Calculated properties

Task: estimate the r2SCAN+rVV10 result for a full inhibitor layer of tris(dimethylamino)(methyl)silane (bound by SiMe(NMe2)3 → SiC5H15N2* + C2H6N*) on bare Mo(110) (1.54 nm² cell, 1.3 molecules per nm²).
Answer: mean Si-Mo bond length to the surface 2.52 Å, mean N-Mo bond length to the surface 2.34 Å, mean Bader charge of the largest adsorbed fragment of a molecule -0.49 e and difference in cell dipole moment, inhibited minus uninhibited surface (positive if its positive end points outward) 1.66 e Å